Calculated properties

amorphous SiO₂ with 4.1 OH/nm², reaction O-H* + SiMe3(NEt2) → O-SiMe3* + HNEt2 (SiMe3(NEt2) = (diethylamino)trimethylsilane), surface cell area 1.45 nm²; r2SCAN+rVV10 (remark: one patch of a glass that a learned potential made; the reference surface relaxed to a lower form; the slab has a lower form); product-state length of the newly formed Si–O bond 1.69 Å
hydroxyl-terminated α-Al₂O₃(0001), 15.3 bridging OH per nm², reaction O-H* + O-SiHCl2* → (O)2SiHCl* + HCl (later ligand exchange; following O-H* + SiHCl3 → O-SiHCl2* + HCl; the grafted Si is bonded to one O of the surface), 1.37 nm² supercell; r2SCAN+rVV10; bond distance of the new Si-O bond in the product state 1.64 Å
amorphous InGaZnO₄ with 6.9 OH/nm², reaction O-H* + O-SiCl3* → (O)2SiCl2* + HCl (later ligand exchange; following O-H* + SiCl4 → O-SiCl3* + HCl; the grafted Si is bonded to one O of the surface), 1.16 nm² supercell; r2SCAN+rVV10 (remark: may be largely strain; one patch of a glass that a learned potential made); bond distance of the new Si-O bond in the product state 1.60 Å
Si(100)-(2×1), with one H on each dimer atom, etch step (*Ge)(*Si)(*SiH)SiH + H2O2(g) → (*Si)(*SiH)SiH(OH) + *Ge(OH) (H2O2 breaking the Si-Ge back bond; Ge in place of one of the site's Si neighbours), 1.18 nm² cell; r2SCAN+rVV10; Si-O distance of the newly formed bond in the product 1.68 Å; Ge-O distance of the newly formed bond in the product 1.90 Å